Simulation summary

ZrRh (Cmmm) / PBEsol / ΔHf: -0.77 eV atom⁻¹
VMoC2 (P3m1), periodic 4/4 multilayer / PBEsol / density: 7.330 g/cc / average nearest-neighbor distance ⟨dNN⟩: 2.130 Å / lattice constant a: 2.870 Å / lattice constant c: 21.72 Å / avg. distance from Mo to its 6 NNs: 2.180 Å / avg. distance from V to its 6 NNs: 2.105 Å
WRh2Ni (I4/mmm) / TASK / density of states N(E) averaged over approximately EF ± 0.4 eV: 0.848 states/eV per atom
Mo2IrCo (I4/mmm) / PET-OMat-S (machine-learned potential) / C44: 159.4 GPa / highest Γ-point phonon frequency of the simulation cell: 211.7 cm⁻¹ / VRH Poisson's ratio: 0.304 / longitudinal sound velocity vl (polycrystalline): 5.710 km/s / transverse sound velocity vt of the polycrystalline aggregate: 3.033 km/s / θD from elastic constants: 418.6 K
Co2GaGe (Fm-3m) / PET-OMat-S (machine-learned potential) / incompressibility: 156 GPa
MgZn3Hg2TeSSe4 (Cm), periodic 2/2 multilayer / r2SCAN / volume: 25.8 A^3/atom
HfZrRu2N4 (P2/m) / r2SCAN / effective mass of electrons: 0.21 m_e
HfZrCoNi (Amm2) / rMS-RPBEl / density of states N(E) averaged over approximately EF ± 0.4 eV: 0.768 states/eV per atom